DFT results

| crystal | symmetry | system | method | remark | core energy above that of the lowest structure in r2SCAN [eV/Å] |
|---|---|---|---|---|---|
| AlAs | F-43m | perfect screw dislocation, Burgers vector 1/2⟨110⟩, line along ⟨110⟩, core structure: shuffle set, in the middle of a six-membered ring, dipole array with cores 20 Å apart | r2SCAN meta-GGA | this method missed its lab check; the lowest core is split in two, so its energy depends on the cell; the structures' cores lie at unlike spacings | 0.019 |